First-principles data

## B<sub>2</sub>BaS<sub>4</sub> [#9], neutral B self-interstitial, 28-atom simulation cell
PBEsol results
net magnetic moment of the simulation cell (spin only): 1 μ_B
highest spin moment of any atom: 0.254 μ_B